DFT results

crystal, symmetry, case, theory, remark, result
the gas-phase dissociation HN3 → N2 + NH, -, parent molecule: hydrazoic acid, r2SCAN-D4//ωB97X-D3(BJ), not checked against measurements, bond dissociation energy at 0 K 1.06 eV
gas-phase dissociative electron attachment e⁻ + 4-MeC6H4NH2 → C6H6N⁻ (SMILES Nc1cc[c]cc1) + CH3, -, parent molecule: 4-methylaniline, PBE0-D3(BJ)//ωB97X-D3(BJ), not checked against measurements, thermochemical threshold energy at 0 K 3.55 eV
underdense amorphous InGaZnO4 of density 5.24 g/cm³, -, "O atom (bonded to 2 In and 2 Zn; 3.12 Å from the defect) at an O vacancy (charge +2; the missing O was bonded to 1 In, 1 Ga and 1 Zn; nearest metals Zn at 2.2 Å, Ga at 3.0 Å, Zn at 3.4 Å, In at 3.4 Å and Zn at 3.4 Å)", HSE06 on r2SCAN geometries, such values missed their lab check; a learned potential made the glass; the structure isn't a minimum in HSE06; includes a lasting rearrangement of the glass, quadrupole coupling C_Q of ¹⁷O -3.59 MHz
amorphous TiO2 with 4.1 OH per nm², -, "butylphosphonic acid adsorbed, 1.46 nm² cell", r2SCAN+rVV10, one patch of a glass that a learned potential made, shortest distance from the molecule's O to the surface's Ti 2.06 Å; shortest distance from the molecule's H to the surface's O 1.65 Å; elongation of the molecule's most stretched O-H bond on adsorption 4 %; net Bader charge of the adsorbed molecule 0.05 e
sublimation Ta2(OiPr)8(OMe)2(s) → Ta2(OiPr)8(OMe)2(g), -, "crystalline molecular solid, P-1 symmetry, primitive-cell Z = 1", rev-vdW-DF2, "this method missed its lab check on differences between like compounds; probably too high, as the crystal has no thermal expansion or disorder; a very soft mode may overstate the entropy and pressure", sublimation entropy at 298 K and 1 bar 266 J/(mol K)
O vacancy with added H near the amorphous HfO2/amorphous InGaZn4O7 interface, -, 0.1 Å into the a-InGaZn4O7 from interface 2, HISS, one site in one model; one charge is only metastable; the glass itself may hold the carrier; the passivant doesn't stay bonded at the defect; includes a wider rearrangement of the stack; its depth differs with its charge; the same calculation in HSE06 missed its lab check, transition level above valence band of amorphous InGaZn4O7 (+3/+1) 3.44 eV
amorphous InGaO_x (In/Ga = 1/2), -, "In atom (bonded to 4 O at 2.05 to 2.12 Å), sample 1, generated by quenching, no defect introduced", r2SCAN with semicore states, "such values missed their lab check, which had only other elements; a learned potential made the glass", quadrupole coupling C_Q of ¹¹⁵In -259 MHz
amorphous HfO2 surface with an OH density of 6.7 nm⁻², -, "reaction C5H13O3Si* + H2O → C5H14O3Si + OH* at a full inhibitor layer of trimethoxy(propyl)silane (bound by Si(nPr)(OMe)3 + H* → SiC5H13O2* + CH4O; 2.5 per nm²), 1.19 nm² supercell, gas pressure 10 Pa", transition-state theory on rev-vdW-DF2//r2SCAN+rVV10, r2SCAN+rVV10 missed its lab check on layers' densities and losses; one patch of a glass that a learned potential made; the loss may only thin the layer, "log10 of the net rate per site in s⁻¹, ignoring competing reactions (150 °C) -2.5; log10 of the net rate per site in s⁻¹, ignoring competing reactions (250 °C) -1.9; log10 of the net rate per site in s⁻¹, ignoring competing reactions (350 °C) -1.6; log10 of the net rate per site in s⁻¹, ignoring competing reactions (450 °C) -1.3"
"free-standing Hf0.5Zr0.5O2 slab (parent phase: polar orthorhombic Pca21, orientation: (011), cation layers: 8)", -, "polar c axis, alternating Hf and Zr planes, 1 O per 37 Å² cell on each surface replaced by 2 Cl apiece, surfaces labeled by the as-cut polarization", r2SCAN+rVV10, "not checked against measurements; the film left that phase as it relaxed, and what it became depends on the search", mean bond length of Cl bound to 1 cation (at the polarization's negative face) 2.38 Å; mean Bader charge of Cl bound to 1 cation (at the polarization's negative face) -0.63 e; mean bond length of Cl bound to 2 cations (at the polarization's negative face) 2.74 Å; mean Bader charge of Cl bound to 2 cations (at the polarization's negative face) -0.70 e; mean bond length of O bound to 3 cations (at the polarization's negative face) 2.09 Å; mean Bader charge of O bound to 3 cations (at the polarization's negative face) -1.29 e
clean alpha-Al2O3 (0001), -, "ordered monolayer of the sulfonic acid C4H10O3S (R-SO3H → RSO3* + H*, R = butyl, H* on a surface anion), molecular coverage 2.56 nm⁻², 1 per periodic cell", optB88-vdW on rev-vdW-DF2 geometries, this kind of calculation missed its lab check; such changes were mostly too negative, "change in work function on coating (the step in the vacuum level, with no band bending) 0.10 eV"
CCCHCHCC/IrAl(110) with mixed Al/Ir termination, -, -, rev-vdW-DF2, -, net Bader charge on the adsorbate -2.12 e; work function change on adsorption (one adsorbate per 1.02 nm²) -0.72 eV; highest harmonic wavenumber of the adsorbate 3084 cm-1
gaseous RhF6, -, name: rhodium hexafluoride, ωB97M-V without VV10//ωB97X-D3(BJ), -, dipole moment 0.00 D
"Si(100)-(2×1), with one NH2 and one H on each dimer, and every NH2 on the same side of the row", -, "surface Si atom (bonded to N and 2 Si, and to O of the adsorbate; 1.5 Å below the adsorbate-free surface's top heavy atom) beside reacted H2O2 (split into H2O (with no bond to the surface) and O (on Si)), coverage 0.85 per nm²", PBEsol ΔSCF on r2SCAN+rVV10 geometries, other products may be lower, "core-level Si 2p3/2 binding energy (from the vacuum level of the adsorbate-free surface, calibrated to one measured line) 104.70 eV; core-level Si 2p3/2 binding-energy shift (relative to the substrate's own line) 1.31 eV"
the gas-phase reaction InMe2(NCO) → InMe2 + NCO, -, -, ωB97M-V//PBE0-D3(BJ), not checked against measurements, bond dissociation enthalpy at 298 K 405.5 kJ/mol; Gibbs energy of reaction at 298 K and 1 bar 358 kJ/mol; Gibbs energy of reaction at 500 K and 1 bar 324 kJ/mol; Gibbs energy of reaction at 700 K and 1 bar 289 kJ/mol
Ir, Fm-3m, P migration by the interstitial mechanism, DFT-r2SCAN, "not checked against measurements; the small cell strains the interstitial, raising its energy; the small cell strains the saddle, raising its energy", migration barrier for diffusion in three dimensions (without zero-point energy) 2.28 eV; migration barrier for diffusion in three dimensions (with zero-point energy) 2.26 eV
F-covered AlN(0001) (3 F per 4 topmost Al), -, surface N atom (bonded to 4 Al; 2.2 Å below the surface's top heavy atom; one of 7 alike), r2SCAN ΔSCF on r2SCAN+rVV10 geometries, "its lab check passed, but had no case like this; the slab has an unscreened polarization field; the slab's own field lowers the top's lines by roughly 0.55 eV against the substrate's", core-level N 1s binding-energy shift (relative to the substrate's own line) 0.06 eV; initial-state part of the N 1s shift (relative to the substrate's own line) 0.05 eV
amorphous InGaO_x (In/Ga = 3/1), -, "O atom (neighbours Ga at 2.01 Å (which has 5 O), In at 2.18 Å (6 O), In at 2.18 Å (5 O), In at 2.19 Å (6 O); 3.07 Å from the defect) at an O vacancy (charge +2; the missing O was bonded to 3 In and 1 Ga; nearest metals Ga at 1.9 Å, In at 2.3 Å, In at 2.5 Å, In at 2.5 Å and In at 3.4 Å)", HSE06 ΔSCF on r2SCAN geometries, "not checked against measurements; a learned potential made the glass; includes a lasting rearrangement of the glass; without the cell's charged background, about 0.2 eV higher per unit of positive charge", core-level O 1s binding-energy shift (relative to its element's mean in the defect-free film) 0.16 eV
"In-Ga-Zn oxide (amorphous, 4:1:1 metal atomic ratio)", -, "O atom (bonded to 2 In, 1 Ga and 1 Zn; 2.87 Å from the defect) at an O vacancy (charge 0; the missing O was bonded to 1 In and 2 Ga; nearest metals Ga at 1.4 Å, In at 1.9 Å, Ga at 2.0 Å, In at 3.5 Å and In at 3.6 Å)", LAK on r2SCAN geometries, "such values missed their lab check; a learned potential made the glass; the sign means little, as η is near 1", quadrupole coupling C_Q of ¹⁷O 2.83 MHz
neutral Ge atom interacting with a second neutral Ge atom in vacuum, -, "lowest state found, referenced to the free atoms", scalar-relativistic LDA, not checked against measurements, interaction energy (2 Å apart) -3.125 eV
isolated neutral Na–As atom pair, -, "lowest state found, V(r)/(Z_1Z_2e²/4πε_0r)", scalar-relativistic r2SCAN, not checked against measurements, screening function (0.5 Å apart) 0.0702; screening function (0.6 Å apart) 0.0497; screening function (0.7 Å apart) 0.0346; screening function (0.8 Å apart) 0.0235; screening function (0.9 Å apart) 0.0160; screening function (1 Å apart) 0.0112
"O_Sc in Al3Sc(111) (Al/Sc-terminated, site depth 2.6 Å)", -, relaxed O position: off-site, rev-vdW-DF2, "this method missed its lab check on pure metals; metastable, as the impurity lies lower away from the site", "substitution energy (O taken from gaseous H2O minus H2, Sc returned to solid Sc) 1.13 eV; segregation energy (from the like site 4.9 Å deep, negative if this site is favored) -0.55 eV"
bare Ru(0001) surface, -, "etch step CCl4(g) → CCl3 (on 2 Ru) + Cl (on 3 Ru), where the CCl3 is held only through its Cl, with no bond from its C to the surface (CCl4 breaking its C-Cl bond), surface unit cell of 1.01 nm²", rev-vdW-DF2//r2SCAN+rVV10, not checked against measurements, adsorption energy before reaction (negative if bound) -1.33 eV
gaseous InMe(NMe3), -, name: methyl(trimethylamine)indium, ωB97M-V//ωB97X-D3(BJ), -, change in the cation's energy on relaxing from the neutral's geometry -0.34 eV
wurtzite GaN(0001) capacitor with B-terminated ZrB2(0001) electrodes under short-circuit boundary conditions, -, "8 cation layers thick, AlB2-type ZrB2 strained to match the film, single domain with abrupt interfaces, layers numbered along the polarization direction", r2SCAN+rVV10, not checked against measurements, density of states at the Fermi level in cation plane 7 0.0026 per eV per cation; density of states at the Fermi level in cation plane 8 0.021 per eV per cation
aqueous cleavage of the Si-H bond of Si(OSiH3)3-H (a cluster model of silicon's native oxide) by HF2⁻ with NH4⁺, -, "reactants plus 3 explicit H2O, preformed etchant complex conc. 1 M, associative mechanism", r2SCAN-D4/SMD//B3LYP-D4, this method missed its lab check, "Gibbs energy of the reactant complex relative to the separated reactants (25 °C) 31.3 kJ/mol; Gibbs energy of the first transition state relative to the separated reactants (Si-F forms, 25 °C) 47.0 kJ/mol; Gibbs energy of the intermediate relative to the separated reactants (adduct, 25 °C) 30.3 kJ/mol; Gibbs energy of the second transition state relative to the separated reactants (Si-F forms, Si-H breaks and H transfer, 25 °C) 65.0 kJ/mol; Gibbs energy of the product complex relative to the separated reactants (25 °C) -86.1 kJ/mol"
bare W(110), -, "reaction [C8H17O3P]H* + HfCp(NMe2)3 → [C8H17O3P]Hf(C5H5)(NMe2)2* + HNMe2 (HfCp(NMe2)3 = (cyclopentadienyl)tris(dimethylamido)hafnium) at a full inhibitor layer of octylphosphonic acid (bound by OctPO3H2 → PC8H18O3* + ½ H2; 5.4 per nm²), less one molecule per cell,, 1.48 nm² cell, gas at 10 Pa", transition-state theory on r2SCAN+rVV10, "not checked against measurements; from a constrained structure, not a true saddle; the final products' energy is unknown; the reference layer relaxed to a lower form; with estimated vibrations", "log10 of the net rate per site in s⁻¹, ignoring competing reactions (150 °C) -86.2; log10 of the net rate per site in s⁻¹, ignoring competing reactions (250 °C) -71.1; log10 of the net rate per site in s⁻¹, ignoring competing reactions (350 °C) -60.8"
F in place of one Si atom 1.9 Å below the Si-terminated TaSi2(10-12) surface, -, F relaxes off the site, rev-vdW-DF2, -, height of F above the clean surface's top atoms 0.20 Å; displacement of F from the lattice site 2.38 Å; distance from F to the nearest Ta 2.05 Å; Bader charge of F -0.75 e; largest displacement of a host atom 0.72 Å
"H-covered Si0.5Ge0.5(100) surface (2×1, 1 H on each dimer atom)", -, "etch step (*Si)Si(OH)3 + H2O(g) + H2O(g) → *SiH + H2O(g) + Si(OH)4(g) (H2O breaking the last Si-Si back bond, with a second H2O as the proton's relay; once the site has reacted with 2 H2O), cleaving the 2.36 Å bond of the Si initially bound to O (1.63, 1.64, 1.65 Å) and a second Si (2.36 Å), 1.22 nm² slab cell", r2SCAN+rVV10, may include the relief of strain in an etched pit; one random arrangement of the alloy, zero-point correction to the reaction energy (from the separated reactants to the separated products) -0.01 eV
amorphous InGaO_x (In/Ga = 1/5), -, "Ga atom (bonded to 5 O; 2.36 Å from the defect) at interstitial H (charge +1; as a hydroxyl; nearest metals Ga at 2.4 Å, Ga at 2.5 Å, In at 2.5 Å, Ga at 2.8 Å and Ga at 2.9 Å)", HSE06 on r2SCAN geometries, such values missed their lab check; a learned potential made the glass, quadrupole coupling C_Q of ⁷¹Ga 23.5 MHz
GaAs, -, "Ta incorporated on the Ga sublattice (TaGa), charge q = 0, 2S = 2, n_def = 1×10²⁰ cm⁻³", r2SCAN + T-matrix and Boltzmann transport, this method missed its lab check; leaves out scattering by the defect's spin or reorientation, mean phonon-defect scattering rate from the mass change alone (0.5 THz) 0.030 ns⁻¹; mean phonon-defect scattering rate from the mass change alone (1 THz) 0.80 ns⁻¹; mean phonon-defect scattering rate from the mass change alone (1.5 THz) 15 ns⁻¹; mean phonon-defect scattering rate from the mass change alone (2 THz) 60 ns⁻¹; mean phonon-defect scattering rate from the mass change alone (3 THz) 22 ns⁻¹; mean phonon-defect scattering rate from the mass change alone (4 THz) 7.7 ns⁻¹
HfN, #225, "brittle cleavage parallel to the (110) crystallographic plane, cleaved with a step, in-plane cell dimensions 4.52 × 6.40 Å", r2SCAN+rVV10 on r2SCAN geometries, not checked against measurements; r2SCAN probably overstates the clean faces' magnetism, "relaxed work of separation (both faces together, for the lowest structure found in r2SCAN) 5.31 J/m²"
low-cristobalite SiO2(101) with 4.9 single silanol groups per square nanometre, -, "reaction O-Mg(C5H5)* + H2O + H2O → O-Mg(OH)* + CpH + H2O (co-reactant's ligand exchange; following O-H* + MgCp2 → O-Mg(C5H5)* + CpH; the grafted Mg is bonded to one O and one OH of the surface), surface cell area 1.63 nm²", rev-vdW-DF2//r2SCAN+rVV10, not checked against measurements, "co-adsorption energy of both molecules before reaction (negative if bound) -1.85 eV; reaction energy (from the separated reactants to the separated products) -0.21 eV; reaction energy (from the separated reactants to the adsorbed products, before desorption) -1.65 eV; desorption energy of both gaseous products 1.45 eV"